| formula | symmetry | method | remark | result |
|---|---|---|---|---|
| TaFeGe | P4/nmm | r²SCAN | - | mean spins with what they induce (Fe) 2.69 μB |
| BaAgMgF$_6$ | C2/m | r²SCAN | - | mean spins with what they induce (Ag) 1 μB |
| Gd2V2O7 | Fd-3m | r2SCAN+U | - | mean spins with what they induce (Gd) 7 μB; mean spins with what they induce (V) 1 μB |
| SrMn(PO$_4$)$_2$ | P$\bar{1}$ | r2SCAN+U | - | mean spins with what they induce (Mn) 3 μB |
| TbCrO$_4$ (terbium chromate(V)) | I4$_1$22 | r2SCAN+U | - | mean spins with what they induce (Cr) 1 μB |
| MnBr$_4$ | C2/c | r²SCAN | - | mean spins with what they induce (Mn) 3.01 μB |
| Zr$_2$Fe | C2/m | r²SCAN | With all its spins parallel, the crystal lies 8.1 meV per spin above this order in r2SCAN, which is far less than in the model. So its spins don't follow the model, and none of these values can be relied on | mean spins with what they induce (Fe) 0.97 μB |
| CsAcMnSe3 | Cmcm | r²SCAN | - | mean spins with what they induce (Mn) 4.94 μB |
| K$_3$FeF$_6$ | Fm$\bar{3}$m | r2SCAN+U | - | mean spins with what they induce (Fe) 5 μB |
| NiSnO$_3$ (nickel stannate) | R3c | r2SCAN+U | - | mean spins with what they induce (Ni) 2 μB |
| Ca2 Fe1 Mg1 O12 Si4 | C2 | r2SCAN+U | - | mean spins with what they induce (Fe) 4 μB |
| Eu$_4$Ir | I4$_1$/amd | r2SCAN+U | - | mean spins with what they induce (Eu) 7.33 μB |